Calculated properties

Formula, System, Functional, Remark, Result
Al self-diffusion along the coincidence interface of Al(111) with Al2-terminated α-Al2O3(0001), "matched at 3:1 surface cells, rotated by 30°, Al2O3 strained by 2.8% and 2.8%", PBEsol, the same calculation in r2SCAN missed its lab check; an idealized interface; the interface's composition is only metastable; a lower structure of the clean boundary exists, energy of formation of an Al vacancy 0.80 eV; formation energy E_f of the Al self-interstitial defect 1.90 eV
the intermediate in the aqueous cleavage of the Si-O bond of Si(OH)3-OH by HF2⁻, "1 further explicit water, etchant at 1 mol/L, associative path; at this point: adduct", ωB97M-V/SMD//B3LYP-D4, -, WBI(Si–O_leaving) 0.49; IAO partial charge of the central Si 1.92 e; net atomic charge of the leaving O from IAO population analysis -0.82 e; Wiberg bond order of the new Si–F bond 0.48